Task: estimate the hybrid DFT (HSE06) result for ZnTiN2 (space group Pna21).
Answer: calculated band gap 3.5 eV

Q: What does r2SCAN+rVV10 give for Ga$_{4}$GeAs$_{2}$Se (space group I-42m, no. 121)?
A: The volume is 23 Å³ per atom.

Task: estimate the Boltzmann equation in r2SCAN, with In's mass set to 69.7 result for In$_{2}$O$_{3}$ (space group Pbcn, no. 60) (temperature: 300, grain: 20, mass of: In, mass: 69.7).
Answer: mean lattice thermal conductivity in grains of 20 nm at 300 K by the Boltzmann equation in r2SCAN, with one element's mass changed 4.52 W/(m K)

Q: What does DFT (r2SCAN) give for the (10-12) HoMn$_{2}$ surface (space group P6$_{3}$/mmc, no. 194)?
A: The surface energy is 1.4 J/m².